{"compound": "step CH₃CH(CH₃)OH* → CH₃CH(CH₃)O* + H* on hfac-precovered Ir(111) (1.9 hfac/nm²)", "system": "1.61 nm² cell, hfac: hexafluoroacetylacetonate", "method": "RPBE//rev-vdW-DF2", "remark": "the clean surface's cell may differ in width", "energy of the transition state less that on the clean surface, both relative to the gas [eV]": 0.38}
{"compound": "bare WO₃(001) in the monoclinic phase", "system": "reaction TiCl4 → TiCl3* + Cl* (dissociative adsorption), periodic surface cell, 1.08 nm²", "method": "r2SCAN+rVV10", "Bader charge of the reacting W atom at the transition state [e]": 3.13, "Bader charge of the reacting O atom at the transition state [e]": -1.05, "Bader charge of the reacting Ti atom at the transition state [e]": 2.11, "Bader charge of the reacting Cl atom at the transition state [e]": -0.61}
{"compound": "rearranged form of fluorinated wurtzite ZnO(10-10), with F", "system": "recoil ejection of Zn from the surface, Zn launched straight out along the surface normal, 4×Zn-F + 1×Zn-O bonds, 1.34 Å under the highest atom, A = 1.34 nm², T = 0 K", "method": "r2SCAN molecular dynamics", "remark": "not checked against measurements; may be off, as the trajectory didn't conserve energy well; it passes close to another atom", "threshold recoil energy (at which the Zn leaves as ZnF2) [eV]": 4.78}
{"compound": "cubic BN", "space_group": "F-43m, cubic", "system": "defect pair of Mg at the B position and Mg at the B position (Mg(B)–Mg(B)), 0 charge state, total spin 1, close to C2v", "method": "DD-PBE0 on HSE06 geometries", "remark": "probably depends on the cell's size", "net spin on all the B atoms [electrons]": -0.04, "net spin on all the Mg atoms [electrons]": 0.05, "net spin on all the N atoms [electrons]": 1.99}
{"compound": "aqueous conversion of [Ga(C10H13N2O8)(H2O)] (octahedral, singlet, ligand bound by 2 amine N and 3 carboxyl O, protonated at carboxyl O) to [Ga(C10H13N2O8)] (octahedral, singlet, ligand bound by 2 amine N and 4 carboxyl O, protonated at carboxyl O)", "system": "balanced by liquid water; ligand, in any protonation state: ethylenediaminetetraacetate", "method": "ωB97M-V/SMD//B3LYP-D4 with no outer waters", "remark": "not checked against measurements", "standard Gibbs energy change at 25 °C [kJ/mol]": -2.0}
{"compound": "reaction Pt(Cp)* + H* → Pt* + CpH* on Pt(111)", "method": "optB88-vdW//rev-vdW-DF2", "remark": "this method puts whole depositions too far uphill", "reaction energy (each species adsorbed separately) [eV]": 0.18}
{"compound": "amorphous Ga-Zn oxide (Ga:Zn = 2:1)", "system": "O atom (bonded to 3 Ga; 2.70 Å from the defect) at an O vacancy (charge +2; the missing O was bonded to 2 Ga and 1 Zn; nearest metals Ga at 1.9 Å, Ga at 2.1 Å, Zn at 2.5 Å, Ga at 3.4 Å and Ga at 3.5 Å)", "method": "HSE06 on r2SCAN geometries", "remark": "such values missed their lab check; a learned potential made the glass", "quadrupole coupling C_Q of ¹⁷O [MHz]": 4.33}
{"compound": "amorphous In-Ga-O with In:Ga = 1:2", "system": "In atom (bonded to 6 O; 3.19 Å from the defect) at interstitial H (charge +1; as a hydroxyl; nearest metals Ga at 2.5 Å, In at 2.9 Å, In at 2.9 Å, Ga at 3.0 Å and Ga at 3.2 Å)", "method": "HSE06 on r2SCAN geometries", "remark": "such values missed their lab check, which had only other elements; a learned potential made the glass; the structure isn't a minimum in HSE06; the sign means little, as η is near 1", "quadrupole coupling C_Q of ¹¹⁵In [MHz]": 197}
{"compound": "(001)Si/SiO₂ structure (model no. 3)", "system": "O atom (bonded to 2 Si at 1.60 to 1.63 Å with an angle of 154°; 4.2 Å from the defect's centre; 0.3 Å into the amorphous SiO2 from the interface) at a Si vacancy with added 3 H (charge -1; 3.3 Å into the Si from the interface) in a stack", "method": "PBEsol ΔSCF on HSE06 geometries", "remark": "atoms' shifts narrowly missed their lab check; one small model of the interface", "core-level O 1s binding-energy shift (relative to the mean line inside the amorphous SiO2 without the defect) [eV]": -1.21, "initial-state part of the O 1s shift (relative to the mean line inside the amorphous SiO2 without the defect) [eV]": -0.36, "final-state (screening) part of the O 1s shift (relative to the mean line inside the amorphous SiO2 without the defect) [eV]": -0.85}
{"compound": "amorphous Al2O3 with 7.2 OH per nm²", "system": "surface O atom (bonded to 2 Al; accepting an H bond from N; 2.4 Å below the adsorbate-free surface's top heavy atom) beside reacted Mo(NtBu)2(NMe2)2 (turned into C12H31MoN4 (with H from the slab, on O)), coverage 0.45 per nm²", "method": "HSE06 ΔSCF on r2SCAN+rVV10 geometries", "remark": "its lab check passed, but had no case like this; one small patch, and a learned potential made the glass; the surface is metastable, as it has a lower form; other products may be lower", "core-level O 1s binding energy (from the vacuum level of the adsorbate-free surface, calibrated to one measured line) [eV]": 535.30, "core-level O 1s binding-energy shift (relative to the substrate's own line) [eV]": -0.69}
{"compound": "hydroxylated rutile SnO₂(110) slab, 4.7 terminal OH and 4.7 μ-OH per nm²", "system": "O atom (in C2H6GaO; bonded to H and Ga; accepting an H bond from O, donating an H bond to O) of the adsorbed product of the step O-GaEt2* + H2O → O-GaEt(OH)* + C2H6 (earlier: GaEt3 binds at O-H and loses Et as C2H6), surface concentration Γ = 0.78 nm⁻²", "method": "HSE06 ΔSCF on r2SCAN+rVV10 geometries", "remark": "not checked against measurements; the product may have lower forms", "core-level O 1s binding-energy shift (relative to O bonded to 2 H in gaseous H2O) [eV]": -3.41}
{"compound": "BaF2(111)", "system": "reaction BaH* + F* + SiH4(g) → BaH2* + SiH3F(g) at a top Ba atom (originally bonded to 7 F), 1.48 nm² cell", "method": "RPBE//r2SCAN+rVV10", "remark": "not checked against measurements", "reaction energy of the ligand's uptake [eV]": 1.35}
{"compound": "SiH₂CH₃* → SiHCH₃* + H* elementary reaction on Si-terminated ZrSi₂ ((021) facet, axes c < a < b)", "method": "RPBE//rev-vdW-DF2", "remark": "not checked against measurements", "reaction energy (each species adsorbed separately) [eV]": -0.26}
{"compound": "monoclinic HfO₂", "space_group": "P2₁/c, monoclinic", "system": "defect pair of Sc at the Hf position and Mg at the Hf position (Sc(Hf)–Mg(Hf)), charge 0, spin 1/2, about C1 symmetry, nucleus: O with 2 Hf at 2.01 to 2.09 Å and 1 Sc at 2.10 Å, 2.56 Å from the atom with the most spin", "method": "HSE06", "isotropic ¹⁷O hyperfine coupling a [MHz]": -10.9, "axial ¹⁷O hyperfine coupling b (A∥ = a + 2b) [MHz]": -8.67, "quadrupole coupling eQVzz/h of ¹⁷O [MHz]": 0.65, "field-gradient asymmetry η": 0.83, "net spin on the atom (in its Voronoi cell) [electrons]": 0.049, "net s spin on the atom (in its PAW sphere) [electrons]": 0.002}
{"compound": "Ga DB (N_3 back-bonds) with added Cl, SiO₂ on polar GaN, near-interface", "system": "Ga-face GaN(0001)/SiO₂, interface no. 1, 0.6 Å on the GaN side", "method": "r²SCAN", "remark": "one site in one model; shallow levels aren't counted; a lower structure may be missing; the passivant doesn't stay bonded at the defect; the defect moves or rebonds away from this site", "stable charge across the gap of GaN [e]": 0.00}
{"compound": "short-circuited W(110)/Hf₀.₅Zr₀.₅O₂(001)/W(110) capacitor with a polar Pca2_1 film", "system": "8 cation planes thick, ordered alloy, bcc W strained to fit the film, abrupt single-domain model, polarization counted from cubic fluorite, with Mg in place of all the outermost cations and 1 O removed for each outermost cation at its top interface, polarized away from the top interface", "method": "RPBE on r2SCAN+rVV10 geometries", "remark": "not checked against measurements; the film became distorted at an interface", "out-of-plane electric field in the film (negative if it opposes the polarization) [MV/cm]": -4.3}